Simulation summary

Crystal & Symmetry & System & Method & Remark & Result & observed \\
\hline
NbVN₂ & No. 174 & neutral missing niobium atom (site 1 of 3), pure-element reservoirs, 36-atom supercell & r²SCAN+D3(BJ)-ATM & - & E_f 2.95 eV & - \\
cristobalite-type GeO₂ (001) surface & No. 92 & 9.0 Å thick film & HSE06@PBE & - & valence band maximum below the vacuum level 9.43 eV & - \\
Li₄NF & No. 88 & neutral fluorine self-interstitial, pure-element reservoirs, 24-atom supercell & PBE+D3(BJ) & doubtful: it includes the strain energy of another functional's geometry & E_f -3.45 eV & - \\
Cu & - & (0001)-oriented slab, ~10 Å thick & r²SCAN & - & WF 4.85 eV & - \\
rock-salt TiC & Fm-3m & - & PBEsol & - & calculated density 5.021 g/cm³; average nearest-neighbor distance 2.147 Å; mean interatomic distance between carbon and its 6 nearest neighbouring atoms 2.147 Å & density 4.92 g/cm³ (298 K) \\
InGaAl₂N₄ (100) surface & No. 82 & 11.4 Å thick film & PBEsol & - & calculated lowest direct band-gap energy E_dir 0.572 eV & - \\
TiPtSe₄ & No. 164 & platinum-site rhodium, on 1 of 6 sublattice sites & r²SCAN+D3(BJ)-ATM & doubtful: it includes the strain energy of another functional's geometry & substitution energy -0.16 eV & - \\
wurtzite AlN (101̄0) surface & No. 186 & 10.8 Å thick film & HSE06+D3(BJ) & - & calculated lowest direct band-gap energy E_dir 3.948 eV & bulk AlN (wurtzite, P63mc): band gap 6.2 eV (300 K, direct) \\
CsI₃ (001) surface & No. 62 & 15.7 Å thick film & PBE & - & surface energy 0.06 J/m² & - \\
CrOCl & Pmmn & - & vdW-DF-C09 & - & me* 1.18 m_e & - \\
Al₂InGa₃N₆ & No. 12 & - & r²SCAN+D3(BJ) & doubtful & me* 0.30 m_e & - \\
SiGe & No. 6 & neutral missing silicon atom (site 1 of 4), 32-site supercell & PW91 & - & calculated energy gap between occupied and unoccupied states 0.000 eV & - \\
orthorhombic InS (010) surface & - & 21.3 Å thick film & r²SCAN+rVV10 & doubtful: it includes the strain energy of another functional's geometry & surface energy 1.02 J/m² & - \\
TiGeSi₂N₄O₂ & No. 1 & - & MACE-MPA-0 (machine-learned potential) & - & bulk modulus K 80 GPa & - \\
InGaN₂ (112̄0) surface & No. 160 & 5.1 Å thick film & HSE06@PBE & - & electron affinity 4.54 eV & - \\
MgLiBi & F-43m & - & PBEsol & - & E_form -0.29 eV per atom & - \\